First-principles data

Re(0001) at zero adsorbate coverage, etch step CHF3(g) → CHF2 (on 3 Re) + F (on 1 Re) (CHF3 breaking its C-F bond), simulation cell with a 1.05 nm² cross-section parallel to the surface by r2SCAN+rVV10 => atomic charge of the reacting Re atom at the transition state from Bader analysis 0.31 e, atomic charge of the reacting C atom at the transition state from Bader analysis 1.45 e, atomic charge of the reacting F atom at the transition state from Bader analysis -0.66 e